DFT results

At the HSE level, BaO7Si2Zn2 in No. 63 ([100]–[001] shear strain: +1.5%) shows a threshold energy for strong absorption (10 per micrometer) of 6.867 eV, a reflectance (589 nm) of 6.020 %, a refractive index at 589 nm of 1.650, a k (589 nm) of 0.000, a refractive index at 193 nm of 1.896 and a k (193 nm) of 0.103.
At the r²SCAN level, chalcopyrite magnesium silicon arsenide in No. 122 ([100]–[001] shear strain: +1.5%) shows a threshold energy for strong absorption (10 per micrometer) of 2.606 eV, a reflectance (589 nm) of 31.30 %, a refractive index at 589 nm of 3.540, a k (589 nm) of 0.010, a refractive index at 193 nm of 1.621 and a k (193 nm) of 2.451.
At the r2SCAN+rVV10 level, HfPtS3Te in No. 156 (+4.5% uniaxial strain parallel to [0001]) shows a threshold energy for strong absorption (10 per micrometer) of 1.477 eV, a reflectance (589 nm) of 35.47 %, a refractive index at 589 nm of 3.392, a k (589 nm) of 1.317, a refractive index at 193 nm of 2.342 and a k (193 nm) of 1.933.
In the lab, Xe (solid, Fm-3m) shows a refractive index of 1.49 (at 488 nm, 60 K). According to r2SCAN+D3(BJ), xenon (Xe) in No. 194 has a threshold energy for strong absorption (10 per micrometer) of 7.703 eV, a reflectance (589 nm) of 4.711 %, a refractive index at 589 nm of 1.554, a k (589 nm) of 0.000, a refractive index at 193 nm of 1.805 and a k (193 nm) of 0.000.
At the evGW@r2SCAN level, Cl6GaIn in No. 5 shows a threshold energy for strong absorption (10 per micrometer) of 7.435 eV, a reflectance (589 nm) of 7.308 %, a refractive index at 589 nm of 1.741, a k (589 nm) of 0.000, a refractive index at 193 nm of 1.992 and a k (193 nm) of 0.000.
According to r2SCAN+D3(BJ), HSbS2 in C2/m has a threshold energy for strong absorption (10 per micrometer) of 2.570 eV, a reflectance (589 nm) of 30.18 %, a refractive index at 589 nm of 3.415, a k (589 nm) of 0.273, a refractive index at 193 nm of 1.274 and a k (193 nm) of 1.748.
According to mBJ, AlCuHg2Te4 in No. 31 (-3% uniaxial strain parallel to [100]) has a threshold energy for strong absorption (10 per micrometer) of 1.898 eV, a reflectance (589 nm) of 36.62 %, a refractive index at 589 nm of 3.774, a k (589 nm) of 1.013, a refractive index at 193 nm of 1.635 and a k (193 nm) of 2.107.
According to TASK, AlLaO5Si in No. 15 has a threshold energy for strong absorption (10 per micrometer) of 7.251 eV, a reflectance (589 nm) of 7.356 %, a refractive index at 589 nm of 1.744, a k (589 nm) of 0.000, a refractive index at 193 nm of 2.046 and a k (193 nm) of 0.082.
According to rev-vdW-DF2, O2SSeTe2 in No. 6 (-1% biaxial strain parallel to (001)) (remark: doubtful: it relaxed to a cell whose proportions differ from the given one's by over 8%) has a threshold energy for strong absorption (10 per micrometer) of 1.873 eV, a reflectance (589 nm) of 46.89 %, a refractive index at 589 nm of 5.053, a k (589 nm) of 1.191, a refractive index at 193 nm of 1.051 and a k (193 nm) of 1.502.
At the DD-RSH-CAM level, AgH4NTe4W in No. 82 shows a threshold energy for strong absorption (10 per micrometer) of 1.420 eV, a reflectance (589 nm) of 32.37 %, a refractive index at 589 nm of 2.931, a k (589 nm) of 1.372, a refractive index at 193 nm of 2.076 and a k (193 nm) of 1.467.
At the r2SCAN+D3(BJ) level, AlClSe in No. 59 shows a threshold energy for strong absorption (10 per micrometer) of 3.870 eV, a reflectance (589 nm) of 17.42 %, a refractive index at 589 nm of 2.433, a k (589 nm) of 0.002, a refractive index at 193 nm of 2.698 and a k (193 nm) of 1.067.
At the r²SCAN level, Be2S3Zn in No. 9 shows a threshold energy for strong absorption (10 per micrometer) of 5.054 eV, a reflectance (589 nm) of 16.95 %, a refractive index at 589 nm of 2.400, a k (589 nm) of 0.000, a refractive index at 193 nm of 3.804 and a k (193 nm) of 1.454.
According to r2SCANh, Ga6InP4Sb3 in No. 8 (uniaxial ε_[010] = +1.5%, ε⊥ = 0) has a threshold energy for strong absorption (10 per micrometer) of 2.284 eV, a reflectance (589 nm) of 35.12 %, a refractive index at 589 nm of 3.876, a k (589 nm) of 0.351, a refractive index at 193 nm of 1.384 and a k (193 nm) of 2.825.
According to LAK, MgHgGe2P4 in I-4 (+2.4% uniaxial strain along [001], other dimensions held) has a threshold energy for strong absorption (10 per micrometer) of 2.337 eV, a reflectance (589 nm) of 34.53 %, a refractive index at 589 nm of 3.839, a k (589 nm) of 0.202, a refractive index at 193 nm of 1.712 and a k (193 nm) of 2.304.
According to B3PW91, HfO6Zr in No. 6 has a threshold energy for strong absorption (10 per micrometer) of 7.765 eV, a reflectance (589 nm) of 10.22 %, a refractive index at 589 nm of 1.940, a k (589 nm) of 0.000, a refractive index at 193 nm of 2.265 and a k (193 nm) of 0.036.
According to HSE06+D3, BiSeBr in P21/m has a threshold energy for strong absorption (10 per micrometer) of 3.188 eV, a reflectance (589 nm) of 24.46 %, a refractive index at 589 nm of 2.957, a k (589 nm) of 0.000, a refractive index at 193 nm of 0.939 and a k (193 nm) of 2.446.
According to HSE, Al2P2Sr in No. 194 has a threshold energy for strong absorption (10 per micrometer) of 2.336 eV, a reflectance (589 nm) of 32.67 %, a refractive index at 589 nm of 3.663, a k (589 nm) of 0.132, a refractive index at 193 nm of 1.636 and a k (193 nm) of 2.581.
According to r²SCAN, AgCdCsTe2 in No. 119 has a threshold energy for strong absorption (10 per micrometer) of 2.785 eV, a reflectance (589 nm) of 24.49 %, a refractive index at 589 nm of 2.950, a k (589 nm) of 0.156, a refractive index at 193 nm of 1.286 and a k (193 nm) of 2.057.
At the MS2 level, CaNaP in No. 216 shows a threshold energy for strong absorption (10 per micrometer) of 2.526 eV, a reflectance (589 nm) of 23.12 %, a refractive index at 589 nm of 2.852, a k (589 nm) of 0.004, a refractive index at 193 nm of 1.146 and a k (193 nm) of 1.660.
At the r²SCAN level, BaCl8SrZn2 in No. 82 shows a threshold energy for strong absorption (10 per micrometer) of 5.770 eV, a reflectance (589 nm) of 8.290 %, a refractive index at 589 nm of 1.809, a k (589 nm) of 0.000, a refractive index at 193 nm of 2.338 and a k (193 nm) of 0.432.
According to DD-r2SCANH, Br6CsI in No. 148 has a threshold energy for strong absorption (10 per micrometer) of 3.466 eV, a reflectance (589 nm) of 17.45 %, a refractive index at 589 nm of 2.435, a k (589 nm) of 0.000, a refractive index at 193 nm of 0.001 and a k (193 nm) of 0.879.
At the HSE level, FH5Rb2Sn in No. 107 shows a threshold energy for strong absorption (10 per micrometer) of 5.556 eV, a reflectance (589 nm) of 6.145 %, a refractive index at 589 nm of 1.659, a k (589 nm) of 0.000, a refractive index at 193 nm of 2.120 and a k (193 nm) of 0.426.
According to TPSS, SeSnTe in No. 24 has a threshold energy for strong absorption (10 per micrometer) of 1.758 eV, a reflectance (589 nm) of 35.51 %, a refractive index at 589 nm of 3.234, a k (589 nm) of 1.460, a refractive index at 193 nm of 1.431 and a k (193 nm) of 1.769.
According to evGW@r2SCAN, calcium phosphide (Ca3P2) in No. 194 has a threshold energy for strong absorption (10 per micrometer) of 3.900 eV, a reflectance (589 nm) of 15.99 %, a refractive index at 589 nm of 2.333, a k (589 nm) of 0.000, a refractive index at 193 nm of 1.913 and a k (193 nm) of 1.473.
At the HSE06+D3(BJ) level, ClPSe in No. 11 (constrained to the AsSeCl lattice) shows a threshold energy for strong absorption (10 per micrometer) of 2.677 eV, a reflectance (589 nm) of 28.66 %, a refractive index at 589 nm of 3.298, a k (589 nm) of 0.143, a refractive index at 193 nm of 1.463 and a k (193 nm) of 1.969.
According to HSE, AlIn4P4Sb in No. 44 (-3% biaxial strain parallel to (001)) has a threshold energy for strong absorption (10 per micrometer) of 2.719 eV, a reflectance (589 nm) of 29.61 %, a refractive index at 589 nm of 3.370, a refractive index at 193 nm of 1.518 and a k (193 nm) of 2.728.
Experimentally, unstrained MoO3 (Pnma) has a refractive index of 2.3. At the rev-vdW-DF2 level, ε-molybdic oxide (-1% biaxial strain parallel to (001)) shows a threshold energy for strong absorption (10 per micrometer) of 2.959 eV, a reflectance (589 nm) of 23.73 %, a refractive index at 589 nm of 2.900, a k (589 nm) of 0.000, a refractive index at 193 nm of 1.754 and a k (193 nm) of 1.019.
According to rVV10, IPPbSr in No. 25 (constrained to the SrPbPBr lattice) has a threshold energy for strong absorption (10 per micrometer) of 1.591 eV, a reflectance (589 nm) of 30.93 %, a refractive index at 589 nm of 3.254, a k (589 nm) of 0.864, a refractive index at 193 nm of 1.150 and a k (193 nm) of 1.436.
In the lab, BaF2 (Fm-3m) at ambient pressure shows a refractive index of 1.5 (at 2500 nm). At the r²SCAN level, BaF2 in P63/mmc (at 12 GPa) shows a threshold energy for strong absorption (10 per micrometer) of 8.030 eV, a reflectance (589 nm) of 6.549 %, a refractive index at 589 nm of 1.688, a k (589 nm) of 0.000, a refractive index at 193 nm of 1.854 and a k (193 nm) of 0.000.
At the GGA-PBEsol level, O8V2W in No. 1 shows a threshold energy for strong absorption (10 per micrometer) of 2.941 eV, a reflectance (589 nm) of 24.07 %, a refractive index at 589 nm of 2.926, a k (589 nm) of 0.010, a refractive index at 193 nm of 1.615 and a k (193 nm) of 1.499.
In the lab, unstrained GaSe (phase not stated) shows a refractive index of 3 (at 514 nm). According to rev-vdW-DF2, beta-gallium(II) selenide in No. 194 (+1% uniaxial strain parallel to [0001]) has a threshold energy for strong absorption (10 per micrometer) of 2.667 eV, a reflectance (589 nm) of 30.18 %, a refractive index at 589 nm of 3.430, a k (589 nm) of 0.162, a refractive index at 193 nm of 2.087 and a k (193 nm) of 2.535.
According to GGA-PBEsol, GaNaTe2 in No. 115 (+1% biaxial strain parallel to (001)) has a threshold energy for strong absorption (10 per micrometer) of 2.311 eV, a reflectance (589 nm) of 27.45 %, a refractive index at 589 nm of 3.164, a k (589 nm) of 0.325, a refractive index at 193 nm of 1.412 and a k (193 nm) of 2.114.